Calculated properties

When AlZrSc5Sn intermetallic (#38) is calculated with MACE-MPA-0 (machine-learned potential), the E_form is -0.35 eV per atom.

When LiLaPt2Al2 intermetallic (#164) is calculated with PET-MAD-S 1.6 (machine-learned potential), the E_form is -1.04 eV per atom.

When Mo2NbSe2Te4 (#156) is calculated with DFT (LDA), the E_form is -0.48 eV per atom.

We ran DFT-PBEsol on Al6In2N4Sb3As (#8) and found that its E_form is -0.35 eV per atom.

We ran PET-MAD-S 1.6 (machine-learned potential) on Sn2SeTe (#31) (remark: doubtful: it includes the strain energy of another functional's geometry) and found that its E_form is -0.35 eV per atom.

When Ge3SiC (Ima2) is calculated with vdW-DF3-opt1 (remark: doubtful: it includes the strain energy of another functional's geometry), the E_form is 0.52 eV per atom.

We ran DFT-r2SCAN on BaIn6Al2 intermetallic (#123) and found that its E_form is -0.13 eV per atom.

When ScAgNiGa intermetallic (#187) is calculated with PET-OMat-S (machine-learned potential), the E_form is -0.40 eV per atom.

We ran DFT-PBEsol on Fe4MnGa5 (P4/mmm) and found that its E_form is -0.11 eV per atom.

When Sc4PdAu2Ga intermetallic (#166) is calculated with optB88-vdW (remark: doubtful: it includes the strain energy of another functional's geometry), the E_form is -0.84 eV per atom.

When titanium tantalum carbide (TiTa2C) (#65) is calculated with RPA@r2SCAN, the E_form is -0.38 eV per atom.

When CPb3 (#59) is calculated with DFT (LDA) (remark: doubtful: it includes the strain energy of another functional's geometry), the E_form is 0.93 eV per atom.

We ran DFT-PBEsol on barium tungsten aluminum oxide (Ba2WAlO6) (#225) and found that its E_form is -2.81 eV per atom.

We ran DFT-HSE06 on V4W intermetallic (#87) and found that its E_form is -0.03 eV per atom.

When HfW2AlC2 (P63/mmc) is calculated with PET-OMat-S (machine-learned potential), the E_form is -0.40 eV per atom.

When Mn3FeCo4 intermetallic (#47) is calculated with DFT-PBEsol, the E_form is 0.01 eV per atom.